RhAl2 in Fm-3m, no. 225 by r²SCAN -> ΔEf -0.72 eV per atom
La3YO3(O2)3 in P-1, no. 2 by HSE06 -> ΔEf -2.69 eV per atom
HoRh2P2 in I4/mmm, no. 139 by r²SCAN -> ΔEf -1.19 eV per atom
Cd3B4O9 in Cmm2, no. 35 by HSE06 -> ΔEf -1.91 eV per atom